First-principles data

When Te$_{Sb}$ (site 2 of 8) in Ga$_{5}$Al$_{3}$Sb$_{8}$ (space group Cm, monoclinic) (1 in 24) is calculated with LDA (remark: doubtful: it includes the strain energy of another functional's geometry), the ΔE$_{sub}$ is 0.3 eV. When the (100) facet of InGaSb$_{2}$ (space group Pmn2$_{1}$, orthorhombic) (11.1 Å film) is calculated with HSE06, the ionisation energy is 4.9 eV.